r²SCAN gives Al4As5In2Sb (space group P3m1, no. 156) (ε_biax = +1% in the (0001) plane) a direction-averaged hole mass m_h (harmonic mean) of 0.258 m_e, a strain energy E_s of 2.278 meV/atom and a mean biaxial stress (tension positive) of 1.411 GPa.

GGA-PBEsol gives Al2In3PSb4 (space group C2, no. 5) (ε_biax = +1.5% in the (001) plane) a direction-averaged hole mass m_h (harmonic mean) of 0.065 m_e, a strain energy E_s of 3.212 meV/atom and a mean biaxial stress (tension positive) of 1.285 GPa.

SOGGA predicts that In3Lu3S4Se2 (space group P1, no. 1) has a direction-averaged hole mass m_h (harmonic mean) of 0.327 m_e.

r²SCAN predicts that In3NbO7 (space group C2221) has a direction-averaged hole mass m_h (harmonic mean) of 1.516 m_e.

r2SCAN+rVV10 gives Lu3O14Ta2Y3 (space group C2, no. 5) (strained +1.2% in shear between [010] and [001]) a direction-averaged hole mass m_h (harmonic mean) of 1.765 m_e.

TASK gives ordered Mg0.25Zn0.75S (space group P-43m, no. 215) a direction-averaged hole mass m_h (harmonic mean) of 0.534 m_e.

MVS gives CoCsS2 (space group R3m, no. 160) a direction-averaged hole mass m_h (harmonic mean) of 2.226 m_e.

DFT-LDA gives TaReTe4 (space group Pmma) a direction-averaged hole mass m_h (harmonic mean) of 1.181 m_e and an energy difference ΔE with respect to the Pmmn ordered configuration of 3.814 meV/atom.

WC predicts that Hg2S7SeZn6 (space group P3m1, no. 156) has a direction-averaged hole mass m_h (harmonic mean) of 0.471 m_e.

mBJ gives wolframite-type MgWO4 (space group P2/c) (+1.5% uniaxial strain along [100]) a direction-averaged hole mass m_h (harmonic mean) of 2.954 m_e.

DFT-LDA predicts that lithium tantalate (space group Cmmm, no. 65) has a direction-averaged hole mass m_h (harmonic mean) of 2.028 m_e.

BLYP predicts that LaYO2Te (space group I4mm) has a direction-averaged hole mass m_h (harmonic mean) of 0.515 m_e.

HSE06+D3(BJ) predicts that C4H20Cl6Ir2O6 (space group P-1, no. 2) (ε_biax = -0.8% in the (001) plane) (remark: doubtful) has a direction-averaged hole mass m_h (harmonic mean) of 7.548 m_e.

Experiment gives unstrained CdSiP2 (chalcopyrite, I-42d) a hole mass of 0.7 m_e. OFR2 predicts that cadmium silicon phosphide chalcopyrite (ε_biax = +0.75% in the (001) plane) has a direction-averaged hole mass m_h (harmonic mean) of 0.281 m_e, a strain energy E_s of 0.659 meV/atom and a mean biaxial stress (tension positive) of 0.733 GPa.

r²SCAN predicts that Hf3O10Sr4 (space group I4/mmm, no. 139) (ε_biax = -1% in the (110) plane) has a direction-averaged hole mass m_h (harmonic mean) of 1.371 m_e, a strain energy E_s of 2.887 meV/atom and a mean biaxial stress (tension positive) of -3.091 GPa.

rev-vdW-DF2 predicts that zirconium disulfide (space group P63mc, no. 186) has a direction-averaged hole mass m_h (harmonic mean) of 0.766 m_e.